* intermediate complex in the ligand exchange TaHCl$_{4}$ + BH$_{3}$ → TaH$_{2}$Cl$_{3}$ + BH$_{2}$Cl in the gas phase, 2S+1 = 1, both reactant-side and product-side bonds present: PBE0-D3(BJ)//ωB97X-D3(BJ) (remark: not checked against measurements) enthalpy relative to the separated reactants at 298 K -96.4 kJ/mol
* intermediate complex in the ligand exchange Mo(CH$_{2}$CHCH$_{2}$)$_{4}$ + AlH$_{3}$ → MoH(CH$_{2}$CHCH$_{2}$)$_{3}$ + AlH$_{2}$(CH$_{2}$CHCH$_{2}$) in the gas phase, 2S+1 = 1, both reactant-side and product-side bonds present: PW6B95-D3(BJ)//ωB97X-D3(BJ) (remark: not checked against measurements) enthalpy relative to the separated reactants at 298 K -73.7 kJ/mol
* the product complex of the gas-phase protolysis Cu(P(CH3)3)(acac) + HCl → Cu(P(CH3)3)Cl + Hacac, singlet; Hacac: acetylacetone (enol), acac: acetylacetonate: PW6B95-D3(BJ)//ωB97X-D3(BJ) (remark: not checked against measurements) enthalpy relative to the separated reactants at 298 K -87.3 kJ/mol
* product complex of the vapor-phase ligand redistribution WOF$_{4}$ + GeH$_{4}$ → WH(O)F$_{3}$ + GeH$_{3}$F, S = 0: PW6B95-D3(BJ)//ωB97X-D3(BJ) (remark: not checked against measurements) enthalpy relative to the separated reactants at 298 K 30.4 kJ/mol
* the reactant complex of the gas-phase abstraction MoH2(EtCp)2 + OH → MoH2(cyclo[C(CHCH3)CHCHCHCH])(EtCp) + H2O, doublet: r²SCAN-D4//ωB97X-D3(BJ) (remark: not checked against measurements) enthalpy relative to the separated reactants at 298 K -156.9 kJ/mol
* intermediate complex in the ligand exchange TaH(CH$_{3}$)$_{2}$Cl$_{2}$ + AlH$_{3}$ → TaH$_{2}$(CH$_{3}$)Cl$_{2}$ + AlH$_{2}$(CH$_{3}$) in the gas phase, 2S+1 = 1, both reactant-side and product-side bonds present: r²SCAN-D4//ωB97X-D3(BJ) (remark: not checked against measurements) enthalpy relative to the separated reactants at 298 K -92.8 kJ/mol
* pre-reaction complex of the gas-phase protolysis Si(OCH$_{3}$)(OH)$_{3}$ + H$_{2}$O → Si(OH)$_{4}$ + CH$_{3}$OH, S = 0: ωB97M-V//ωB97X-D3(BJ) (remark: not checked against measurements) enthalpy relative to the separated reactants at 298 K -31.1 kJ/mol
* the reactant complex of the gas-phase oxidative addition Rh(EtCp) + H2S → RhH(EtCp)(SH), triplet: PBE0-D3(BJ)//ωB97X-D3(BJ) (remark: not checked against measurements) enthalpy relative to the separated reactants at 298 K -110.6 kJ/mol
* the reactant complex of the gas-phase oxidative addition Rh(EtCp)(CO) + CH3CH2I → Rh(C2H5)(EtCp)I(CO), singlet: ωB97M-V//ωB97X-D3(BJ) (remark: not checked against measurements) enthalpy relative to the separated reactants at 298 K -114.4 kJ/mol
* the reactant complex of the gas-phase ligand exchange Ir(acac)3 + BH3 → IrH(acac)2 + BH2OC(CH3)(CHC(CH3)(O)), singlet; acac: acetylacetonate: ωB97M-V//ωB97X-D3(BJ) (remark: not checked against measurements) enthalpy relative to the separated reactants at 298 K -62.3 kJ/mol
* reactant complex of the gas-phase ligand exchange Cu(hfac)(vtms) + BH3 → CuH(vtms) + BH2OC(CF3)(CHC(CF3)(O)), singlet; hfac: hexafluoroacetylacetonate, vtms: vinyltrimethylsilane, SiC5H12: PBE0-D3(BJ)//ωB97X-D3(BJ) (remark: not checked against measurements) enthalpy relative to the separated reactants at 298 K -55.7 kJ/mol
* product complex (PC) for Al(CH$_{3}$)$_{2}$Cl + H$_{2}$O$_{2}$ → Al(CH$_{3}$)(OOH)Cl + CH$_{4}$ (protolysis, gas phase), S = 0: r²SCAN-D4//ωB97X-D3(BJ) (remark: not checked against measurements) enthalpy relative to the separated reactants at 298 K -164.8 kJ/mol
* reactant complex of the gas-phase ligand exchange Ni(dmap)2 + AlH3 → NiH(dmap) + AlH2(dmap), singlet; dmap: 1-dimethylamino-2-propoxide: ωB97M-V//ωB97X-D3(BJ) (remark: not checked against measurements; spin-contaminated) enthalpy relative to the separated reactants at 298 K -167.2 kJ/mol
* product complex of the vapor-phase ligand redistribution InCl$_{3}$ + Ga(CH$_{3}$)$_{3}$ → In(CH$_{3}$)Cl$_{2}$ + Ga(CH$_{3}$)$_{2}$Cl, S = 0: ωB97M-V//ωB97X-D3(BJ) (remark: not checked against measurements) enthalpy relative to the separated reactants at 298 K -166.9 kJ/mol
* the product complex of the gas-phase ligand exchange Sn(CH3)Cl3 + Al(CH3)3 → Sn(CH3)2Cl2 + Al(CH3)2Cl, singlet: ωB97M-V//ωB97X-D3(BJ) (remark: not checked against measurements) enthalpy relative to the separated reactants at 298 K -154.4 kJ/mol
* the reactant complex of the gas-phase protolysis Ga(C2H5)3 + CH3C(O)OH → Ga(CH3C(O)O)(C2H5)2 + C2H6, singlet: PW6B95-D3(BJ)//ωB97X-D3(BJ) (remark: not checked against measurements) enthalpy relative to the separated reactants at 298 K -52.5 kJ/mol
* product complex of the gas-phase protolysis InCp + HCl → InCl + CpH, S = 0: r²SCAN-D4//ωB97X-D3(BJ) (remark: not checked against measurements) enthalpy relative to the separated reactants at 298 K -56.6 kJ/mol
* reactant-complex minimum on the gas-phase potential energy surface for the oxidative addition RuH$_{2}$(PF$_{3}$)$_{3}$ + SiH$_{2}$Cl$_{2}$ → RuH$_{3}$(SiHCl$_{2}$)(PF$_{3}$)$_{3}$, S = 0: r²SCAN-D4//ωB97X-D3(BJ) (remark: not checked against measurements) enthalpy relative to the separated reactants at 298 K -70.5 kJ/mol
* product complex of the vapor-phase ligand redistribution W(CH$_{3}$)Cl$_{4}$ + Al(CH$_{3}$)$_{3}$ → W(CH$_{3}$)$_{2}$Cl$_{3}$ + Al(CH$_{3}$)$_{2}$Cl, doublet state: r²SCAN-D4//ωB97X-D3(BJ) (remark: not checked against measurements; strong spin-orbit coupling is left out) enthalpy relative to the separated reactants at 298 K -119.9 kJ/mol
* the product complex of the gas-phase ligand exchange RhF6 + Ga(CH3)3 → Rh(CH3)F5 + Ga(CH3)2F, quartet: r²SCAN-D4//ωB97X-D3(BJ) (remark: not checked against measurements) enthalpy relative to the separated reactants at 298 K -407.1 kJ/mol
* product complex of the vapor-phase ligand redistribution AlH$_{2}$Cl + SiH$_{4}$ → AlH$_{3}$ + SiH$_{3}$Cl, S = 0: PBE0-D3(BJ)//ωB97X-D3(BJ) (remark: not checked against measurements) enthalpy relative to the separated reactants at 298 K 40.2 kJ/mol
* entrance-channel complex of the protolysis PtF$_{6}$(g) + HN(CH$_{3}$)$_{2}$(g) → Pt(N(CH$_{3}$)$_{2}$)F$_{5}$(g) + HF(g), on the triplet surface: ωB97M-V//ωB97X-D3(BJ) (remark: not checked against measurements; strong spin-orbit coupling is left out) enthalpy relative to the separated reactants at 298 K -294.7 kJ/mol
* the product complex of the gas-phase silylation MoCl4 + Si2Cl6 → Mo(SiCl3)Cl3 + SiCl4, triplet: PW6B95-D3(BJ)//ωB97X-D3(BJ) (remark: not checked against measurements) enthalpy relative to the separated reactants at 298 K -30.8 kJ/mol
* reactant complex for gas-phase oxidative addition of CH3CH2I to IrCl3 to give Ir(C2H5)Cl3I, triplet: PBE0-D3(BJ)//ωB97X-D3(BJ) (remark: not checked against measurements; strong spin-orbit coupling is left out) enthalpy relative to the separated reactants at 298 K -112.7 kJ/mol
* pre-reaction complex of the gas-phase protolysis CoCl$_{2}$ + H$_{2}$O$_{2}$ → Co(OOH)Cl + HCl, 2S + 1 = 4: ωB97M-V//ωB97X-D3(BJ) (remark: not checked against measurements) enthalpy relative to the separated reactants at 298 K -72.4 kJ/mol
* initial complex of NiCl$_{2}$ with AlH(CH$_{3}$)$_{2}$ on the gas-phase ligand-exchange pathway to NiHCl + Al(CH$_{3}$)$_{2}$Cl, on the triplet surface: PW6B95-D3(BJ)//ωB97X-D3(BJ) (remark: not checked against measurements) enthalpy relative to the separated reactants at 298 K -117.9 kJ/mol
* an intermediate of the gas-phase ligand exchange PtH(CH3)(cod) + AlH3 → PtH2(cod) + AlH2(CH3), singlet, with both the old and the new bonds; cod: 1,5-cyclooctadiene: PW6B95-D3(BJ)//ωB97X-D3(BJ) (remark: not checked against measurements) enthalpy relative to the separated reactants at 298 K -94.8 kJ/mol
* pre-reaction complex of the gas-phase protolysis SiH$_{2}$I$_{2}$ + HN(CH$_{3}$)$_{2}$ → SiH$_{2}$IN(CH$_{3}$)$_{2}$ + HI, S = 0: ωB97M-V//ωB97X-D3(BJ) (remark: not checked against measurements) enthalpy relative to the separated reactants at 298 K -35.7 kJ/mol
* reactant complex of the gas-phase ligand exchange Pt(acac)2 + AlI3 → Pt(acac)I + Al(acac)I2, singlet; acac: acetylacetonate: PBE0-D3(BJ)//ωB97X-D3(BJ) (remark: not checked against measurements) enthalpy relative to the separated reactants at 298 K -108.8 kJ/mol
* entrance-channel complex of the protolysis IrCl(CO)$_{3}$(g) + (CH$_{3}$)$_{3}$CNH$_{2}$(g) → Ir((CH$_{3}$)$_{3}$CNH)(CO)$_{3}$(g) + HCl(g), S = 0: PBE0-D3(BJ)//ωB97X-D3(BJ) (remark: not checked against measurements) enthalpy relative to the separated reactants at 298 K -41.4 kJ/mol
* post-reaction complex of the gas-phase ligand exchange GaF$_{3}$ + Al(N(CH$_{3}$)$_{2}$)3 → Ga(N(CH$_{3}$)$_{2}$)F$_{2}$ + Al(N(CH$_{3}$)$_{2}$)2F, S = 0: r²SCAN-D4//ωB97X-D3(BJ) (remark: not checked against measurements) enthalpy relative to the separated reactants at 298 K -343.3 kJ/mol
* initial complex of WH$_{2}$(O)Cl$_{2}$ with BH$_{3}$ on the gas-phase ligand-exchange pathway to WH$_{3}$(O)Cl + BH$_{2}$Cl, S = 0: r²SCAN-D4//ωB97X-D3(BJ) (remark: not checked against measurements) enthalpy relative to the separated reactants at 298 K -104.8 kJ/mol